compound	space group	system	theory	remark	result
In2AlGaTe3Se	Cm	-	PBEsol	-	theoretical band-gap energy 0.00 eV
PbCdSe2 (lead cadmium selenide)	P-4m2, tetragonal	-	SCAN	-	effective mass of electrons 0.71 m_e
Zn-In-Al compound ZnInAl3	Cm, monoclinic	-	PBEsol	-	volumetric mass density 4.547 g/cm^3; average nearest-neighbor distance ⟨d_NN⟩ 2.622 angstrom; lattice constant a 5.709 angstrom; b-axis lattice constant 5.712 angstrom; unit-cell edge length c 6.457 angstrom; conventional-cell β 115.1 degrees
Ti-Ir-In compound TiIr2In	P4/mmm, tetragonal	-	TPSS	-	density of states within about 0.2 eV of the Fermi energy 0.515 states/eV per atom; ⟨v_F⟩ 3.918 10⁵ m/s
Mg-Nb-Ni compound MgNb2Ni3	P4/mmm, tetragonal	cell parameters taken from MgNb2Ir3	PBEsol	-	theoretical band-gap energy 0.00 eV
GaIn3As3Sb	Cm, monoclinic	-	PBEsol	-	compression modulus 55 GPa
W-Cu-Ni compound WCuNi2	I-4m2, tetragonal	-	WC	-	density of states within about 0.2 eV of the Fermi energy 0.934 states/eV per atom; ⟨v_F⟩ 2.187 10⁵ m/s
Sr-Ca-Rh-Sn compound SrCaRh4Sn4	Cmmm, orthorhombic	uniaxial [001] strain of -1.5%	r2SCAN+rVV10	-	theoretical band-gap energy 0.00 eV
Ta3Nb4	I4/mmm	+1.5% biaxial strain in the (110) plane	PET-OMat-S (machine-learned potential)	without LO-TO splitting	highest Γ-point phonon frequency 193 1/cm
MoW3S4Se4	P1, triclinic	-	rVV10	-	theoretical band-gap energy 0.88 eV
W2VSi6	C222	-	PBEsol	-	lowest optical-branch frequency at the BZ center (negative for an imaginary mode) 151.3 1/cm; electron-phonon mass enhancement parameter λ 0.210; electronic mean free path at T = 300 K 9.456 nm
Mg2Cd2ZnSe5	Imm2	-	PBEsol	-	hole effective mass m_h* harmonically averaged over directions 0.643 m_e; modulus of rigidity (Hill average) 16.90 GPa; E_VRH 45.72 GPa; Poisson's ratio from the Hill-averaged bulk and shear moduli 0.353; v_L (polycrystal) 3.990 km s⁻¹